Within LDA, yttrium rhodium germanide (Y2Rh3Ge) (space group R-3m, #166) is found to have an electronic density of states near the Fermi level (within about 0.4 eV) of 0.532 states/eV per atom.
Within HSE06, yttrium scandium platinum silicide (Y3Sc3PtSi2) (space group P-62m, #189) (remark: doubtful: it includes the strain energy of another functional's geometry) is found to have a heat of formation of -0.83 eV/atom.
Ti4CN3 (space group Cmmm, #65) was studied in TPSS, where its electronic density of states near the Fermi level (within about 0.2 eV) equals 0.364 states/eV per atom.
EuLa2O4I (space group P4/mmm) was studied in HSE06, where its magnetic moment equals 0.75 μB/atom.